Calculated properties

crystal & symmetry & method & formation enthalpy [eV atom⁻¹] \\
\hline
ZnSb2 & P43212 & r²SCAN & 0.00 \\
Nb$_2$VO$_4$ & P1, no. 1 & r2SCAN+U & -2.49 \\
Be$_2$PN$_3$ & Pnma, no. 62 & r²SCAN & -1.15 \\
Cu3Ga & Fm-3m & r²SCAN & -0.09 \\
CuAl$_2$Si$_2$As$_5$ & C2, no. 5 & r²SCAN & -0.29 \\
La$_2$ScCu$_3$Sb$_4$ & I$\bar{4}$2d, no. 122 & r²SCAN & -0.81 \\
Fe$_3$Ga$_2$Te$_3$ & P$\bar{3}$m1, no. 164 & r²SCAN & -0.19 \\
RbRhTe$_2$ & P$\bar{3}$m1, no. 164 & r2SCAN+rVV10 & -0.72 \\
Zr$_2$S & P6$_3$/mmc, no. 194 & r²SCAN & -1.23 \\
Li$_2$ThAs$_2$ & P$\bar{3}$m1, no. 164 & r²SCAN & -1.21 \\
Re$_2$IrB$_6$ & Pmmn, no. 59 & r²SCAN & -0.31 \\
Cs$_7$Ag$_4$ & C2/m, no. 12 & r²SCAN & 0.03 \\